Computed values

We ran r²SCAN on Cd2WMoO8 (#82) and found that its bulk modulus B is 106 GPa.